Simulation summary

With PBE0-D3(BJ)/SMD//B3LYP-D4, we obtain for oxidation of the Ge-Ge bond of cluster-model SiGe, Ge(SiH3)2(OH)-GeH3, by peracetic acid (PAA) in water (3 further explicit waters, etchant at 1 mol/L, one-step oxidation) (remark: this method missed its lab check) a Gibbs energy of the transition state relative to the separated reactants (2 Ge-O bonds form, Ge-Ge breaks, O-O breaks and H transfer, 25 °C) of 111.0 kJ/mol.